Calculated properties

r2SCAN meta-GGA gives a random substitutional alloy of Mg₂Ge₀.₄₈₆Si₀.₅₁₄ (space group Fm3̄m) an alloy mixing energy E_mix of 0.0 meV/atom, a ΔH_mix/[x(1 − x)] of 0.000 eV per shared site, a density ρ of 2.55 g cm⁻³ and a departure of the cell volume from Vegard's law (positive if larger) of 0.0 %.
r2SCAN meta-GGA gives a random substitutional alloy of CaLu₀.₂₅Al₁.₇₅O₄ (space group Pnma) an alloy mixing energy E_mix of 43.2 meV/atom, a ΔH_mix/[x(1 − x)] of 1.382 eV per shared site, a density ρ of 4.68 g cm⁻³ and a departure of the cell volume from Vegard's law (positive if larger) of 0.6 %.
r2SCAN meta-GGA gives a random substitutional alloy of LaRhCoGe₂ (space group I4/mmm) an alloy mixing energy E_mix of 0.7 meV/atom, a ΔH_mix/[x(1 − x)] of 0.007 eV per shared site, a density ρ of 8.18 g cm⁻³ and a departure of the cell volume from Vegard's law (positive if larger) of 0.5 %.
r2SCAN meta-GGA predicts that a random substitutional alloy of CaSn₀.₃₇₅Zr₀.₆₂₅O₃ (space group Pnma) has an alloy mixing energy E_mix of -3.2 meV/atom, a ΔH_mix/[x(1 − x)] of -0.068 eV per shared site, a density ρ of 4.96 g cm⁻³ and a departure of the cell volume from Vegard's law (positive if larger) of 0.1 %.